SrAg3In4 in P4/mmm / r²SCAN / shortest Ag–Ag distance: 2.70 Å / closest Ag–In contact distance: 2.84 Å / closest Sr–Ag contact distance: 3.53 Å
CuP4S3Br in Cmce / r2SCAN+rVV10 / closest P–S contact distance: 2.09 Å / closest Cu–P contact distance: 2.22 Å / closest Cu–Br contact distance: 2.46 Å
SrHfN2 in I-42d / r²SCAN / closest Hf–N contact distance: 2.06 Å / closest Sr–N contact distance: 2.59 Å
MgCdPdF6 in P-31c / r²SCAN / closest Mg–F contact distance: 1.99 Å / closest Pd–F contact distance: 2.18 Å / closest Cd–F contact distance: 2.25 Å
C$_{15}$H$_{10}$N$_{2}$OS in P$\bar{1}$, triclinic / r2SCAN+rVV10 / closest C–H contact distance: 1.08 Å / closest C–N contact distance: 1.16 Å / closest C–O contact distance: 1.36 Å / shortest C–C distance: 1.38 Å / closest C–S contact distance: 1.75 Å
TlAgPd$_{2}$ in P4/mmm, tetragonal / r²SCAN / closest Pd–Ag contact distance: 2.86 Å / closest Pd–Tl contact distance: 2.86 Å
In$_{3}$Pt$_{2}$Mg in Pmc2$_{1}$, orthorhombic / r²SCAN / closest Pt–In contact distance: 2.70 Å / closest Mg–Pt contact distance: 2.75 Å
Zr2S in Pnma / r²SCAN / closest Zr–S contact distance: 2.58 Å
In$_{2}$YCa in Fm$\bar{3}$m, cubic / r²SCAN / closest Ca–In contact distance: 3.28 Å / closest Y–In contact distance: 3.28 Å
Ga$_{4}$Pd$_{4}$Zr$_{3}$ in Immm, orthorhombic / r²SCAN / closest Pd–Ga contact distance: 2.53 Å / closest Zr–Pd contact distance: 2.92 Å
C$_{16}$H$_{20}$S$_{2}$ in C222$_{1}$, orthorhombic / r2SCAN+rVV10 / closest C–H contact distance: 1.09 Å / shortest C–C distance: 1.35 Å / closest C–S contact distance: 1.76 Å
Ga$_{2}$AuTi$_{2}$ in P4/mbm, tetragonal / r²SCAN / shortest Ga–Ga distance: 2.46 Å / closest Au–Ga contact distance: 2.51 Å / closest Ti–Ga contact distance: 2.69 Å
SnAlAu$_{6}$ in C2/m, monoclinic / r²SCAN / closest Au–Al contact distance: 2.60 Å / closest Au–Sn contact distance: 2.95 Å
WVSe$_{2}$S$_{2}$ in P$\bar{6}$m2, hexagonal / r2SCAN+rVV10 / closest W–S contact distance: 2.42 Å / closest V–Se contact distance: 2.47 Å
Sc4Pd2ZnAl in R-3m / r²SCAN / closest Sc–Pd contact distance: 2.83 Å / closest Sc–Zn contact distance: 2.83 Å / closest Sc–Al contact distance: 2.90 Å
GdCeO$_{2}$S in P3m1, trigonal / r²SCAN / closest Gd–O contact distance: 2.30 Å / closest Ce–O contact distance: 2.36 Å / closest Gd–S contact distance: 2.94 Å